crystal & symmetry & theory & result \\
\hline
cobalt palladium rhodium oxide (CoPdRh$_{2}$O$_{6}$) & Cmmm, orthorhombic & r²SCAN+U & nearest neighbours (Pd–O) 1.94 Å; nearest neighbours (Rh–O) 1.97 Å; nearest neighbours (Co–O) 2.14 Å \\
Sn$_{5}$Sb$_{4}$As & I4/mmm, tetragonal & r²SCAN+rVV10 & nearest neighbours (Sn–As) 2.84 Å; nearest neighbours (Sn–Sb) 3.00 Å \\
Mg$_{3}$Pd$_{2}$Pt$_{2}$ intermetallic & C2/m, monoclinic & r²SCAN & nearest neighbours (Mg–Pt) 2.65 Å; nearest neighbours (Mg–Pd) 2.69 Å \\
rubidium yttrium beryllium telluride (RbYBeTe$_{3}$) & Cmcm, orthorhombic & r²SCAN+rVV10 & nearest neighbours (Be–Te) 2.47 Å; nearest neighbours (Y–Te) 3.03 Å; nearest neighbours (Rb–Te) 3.64 Å \\
W$_{4}$Mn intermetallic & I4/m, tetragonal & r²SCAN & nearest neighbours (W–W) 2.67 Å; nearest neighbours (W–Mn) 2.72 Å \\
francium lanthanum fluoride (Fr$_{2}$LaF$_{6}$) & P$\bar{6}$2m, hexagonal & r²SCAN & nearest neighbours (La–F) 2.41 Å; nearest neighbours (Fr–F) 3.01 Å \\
Ti$_{4}$C$_{2}$AsSe & P$\bar{6}$m2, hexagonal & r²SCAN & nearest neighbours (Ti–C) 2.17 Å; nearest neighbours (Ti–As) 2.61 Å; nearest neighbours (Ti–Se) 2.61 Å \\
Ba$_{2}$CaAg intermetallic & P4mm, tetragonal & r²SCAN & nearest neighbours (Ca–Ag) 3.22 Å; nearest neighbours (Ba–Ag) 3.56 Å; nearest neighbours (Ba–Ba) 4.01 Å \\